First-principles data

Formula; Symmetry; System; Functional; Remark; Result
antimony sulfide iodide; Pnma; +2% biaxial strain in the (001) plane; PBE+D3(BJ); -; "strain energy 3.227 meV atom⁻¹; average in-plane stress (tensile positive) 0.884 GPa"
ordered Sn0.25Si0.25Ge0.5; R3m; +1% biaxial strain in the (10-10) plane; PET-OMat-S (machine-learned potential); -; "strain energy 1.771 meV atom⁻¹; average in-plane stress (tensile positive) 1.116 GPa"
In2Ga3Sb5; Imm2; -2.4% uniaxial strain along [100]; r²SCAN; -; "strain energy 4.451 meV atom⁻¹; uniaxial stress (tension positive) -1.882 GPa"
yttrium chromite; Pnma; +2.4% shear strain between [100] and [001]; MACE-MPA-0 (machine-learned potential); not the ground state; "strain energy 2.026 meV atom⁻¹; shearing stress (τ) 2.358 GPa"
ordered Sn0.25Si0.75C; P-43m; +0.8% uniaxial strain along [111]; MACE-MPA-0 (machine-learned potential); -; "strain energy 0.835 meV atom⁻¹; uniaxial stress (tension positive) 2.862 GPa"
ordered In0.75Ga0.25Se; Cmmm; +1.5% uniaxial strain along [001]; MACE-MPA-0 (machine-learned potential); -; "strain energy 0.759 meV atom⁻¹; uniaxial stress (tension positive) 0.640 GPa"
ordered GaTe0.5Se0.5; R3m; -1% biaxial strain in the (0001) plane; DFT-LDA; -; "strain energy 1.626 meV atom⁻¹; average in-plane stress (tensile positive) -1.016 GPa"
NiHI; P63/mmc; -1.5% uniaxial strain along [0001]; PET-OMAD-S (machine-learned potential); -; "strain energy 1.726 meV atom⁻¹; uniaxial stress (tension positive) -2.217 GPa"
Ga3Ni9C; P4/mmm; +1.5% biaxial strain in the (001) plane; GGA-PBE; -; "strain energy 2.850 meV atom⁻¹; average in-plane stress (tensile positive) 2.861 GPa"
ordered W0.5Mo0.5Se2; Pmma; +2% biaxial strain in the (100) plane, other dimensions held; MACE-MPA-0+D3(BJ) (machine-learned potential); -; "strain energy 12.13 meV atom⁻¹; average in-plane stress (tensile positive) 4.536 GPa"
CdZnMg4O6; Pm; +0.5% biaxial strain in the (001) plane; r²SCAN; -; "strain energy 0.510 meV atom⁻¹; average in-plane stress (tensile positive) 1.682 GPa"
HfSnSiO6; P2; -2% biaxial strain in the (001) plane; MACE-MPA-0 (machine-learned potential); -; "strain energy 4.468 meV atom⁻¹; average in-plane stress (tensile positive) -1.748 GPa"
ordered W0.5Mo0.5; P2/m; +2% biaxial strain in the (001) plane; PET-OMAD-S (machine-learned potential); -; "strain energy 15.79 meV atom⁻¹; average in-plane stress (tensile positive) 8.035 GPa"
Cd2MgCaCl8; P2/m; +1.12% shear strain between [010] and [100]; PBE+D3(BJ); -; "strain energy 0.163 meV atom⁻¹; shearing stress (τ) 0.187 GPa"
CuCo; P3m1; -1.5% biaxial strain in the (0001) plane; MACE-MPA-0 (machine-learned potential); -; "strain energy 6.370 meV atom⁻¹; average in-plane stress (tensile positive) -6.210 GPa"
ordered Sn0.25Si0.75O2; C2; +3% uniaxial strain along [010]; GGA-PBEsol; -; "strain energy 0.797 meV atom⁻¹; uniaxial stress (tension positive) 0.839 GPa"
MgZnSi2N4; Pc; +1.8% shear strain between [010] and [001]; PET-MAD-S 1.6 (machine-learned potential); -; "strain energy 1.217 meV atom⁻¹; shearing stress (τ) 2.088 GPa"
Cd2HgZnSe4; Cm; -2% biaxial strain in the (001) plane; GGA-PBE; -; "strain energy 4.262 meV atom⁻¹; average in-plane stress (tensile positive) -1.226 GPa"
Ga8P3As2Sb3; Pm; +1.2% biaxial strain in the (100) plane; SevenNet-0 (machine-learned potential); -; "strain energy 1.979 meV atom⁻¹; average in-plane stress (tensile positive) 1.067 GPa"
Ti2ZrHfO8; C222; +1.6% uniaxial strain along [001]; GGA-PBEsol; -; "strain energy 1.337 meV atom⁻¹; uniaxial stress (tension positive) 2.250 GPa"
ordered W0.5Mo0.5S2; -; isolated sheet, +4% biaxial strain in its plane; PET-OMat-S (machine-learned potential); -; "strain energy 43.55 meV atom⁻¹; average in-plane stress σ_2D (+ tensile, − compressive) 5.661 N/m"
4H-silicon carbide; P63mc; -2.4% uniaxial strain along [0001]; GGA-PBEsol; -; "strain energy 10.27 meV atom⁻¹; uniaxial stress (tension positive) -13.27 GPa"
Bi3Se4Br; C2/m; -1.6% uniaxial strain along [010]; SevenNet-l3i5+D3(BJ) (machine-learned potential); -; "strain energy 1.075 meV atom⁻¹; uniaxial stress (tension positive) -0.766 GPa"
InCuGa2O4; P-6m2; -1.6% biaxial strain in the (10-10) plane; GGA-PBE; -; "strain energy 6.642 meV atom⁻¹; average in-plane stress (tensile positive) -5.531 GPa"
PtMn3; P63/mmc; +1.5% uniaxial strain along [1-100]; revPBE; doubtful: it includes the strain energy of another functional's geometry; strain energy -7.227 meV atom⁻¹
YSc3B2N6; Cm; -1% biaxial strain in the (100) plane; PET-OMAD-S (machine-learned potential); -; "strain energy 1.824 meV atom⁻¹; average in-plane stress (tensile positive) -1.969 GPa"
NiCu2; I4/mmm; +1.6% biaxial strain in the (001) plane; MEAM (force field); -; "strain energy 2.788 meV atom⁻¹; average in-plane stress (tensile positive) 2.333 GPa"
Pb2SbVO6; Pmm2; +0.5% uniaxial strain along [010]; SevenNet-0 (machine-learned potential); -; "strain energy 0.168 meV atom⁻¹; uniaxial stress (tension positive) 0.833 GPa"
cassiterite (stannic oxide); -; +1.5% shear strain between [100] and [001]; MACE-MPA-0+D3(BJ) (machine-learned potential); -; "strain energy 0.761 meV atom⁻¹; shearing stress (τ) 1.319 GPa"
AlGa2InO6; R3; +3% uniaxial strain along [0001], other dimensions held; MACE-MPA-0 (machine-learned potential); -; "strain energy 8.070 meV atom⁻¹; uniaxial stress (tension positive) 8.271 GPa"
Mn3IrN; P-4m2; -1.6% uniaxial strain along [100]; SevenNet-l3i5 (machine-learned potential); doubtful; "strain energy 1.570 meV atom⁻¹; uniaxial stress (tension positive) -2.164 GPa"
GeP; -; sheet, +2.4% biaxial strain in its plane; GGA-PBEsol; -; "strain energy 10.79 meV atom⁻¹; average in-plane stress σ_2D (+ tensile, − compressive) 2.164 N/m"